Crystal, Case, Functional, Remark, C_Q (e²qQ/h) of ¹¹⁵In [MHz], EFG asymmetry parameter η
non-crystalline InGaZnO4, "In atom (with a share of the trapped electrons; neighbours O at 2.07, 2.17 and 2.19 Å; nearest metal Ga at 2.66 Å; 1.62 Å from the defect) at an O vacancy (charge 0; the missing O was bonded to 1 In, 1 Ga and 1 Zn; nearest metals In at 1.6 Å, Ga at 1.7 Å, Zn at 2.2 Å, Zn at 3.0 Å and Ga at 3.6 Å)", LAK on r²SCAN geometries, "such values missed their lab check, which had only other elements; a learned potential made the glass", 304, 0.58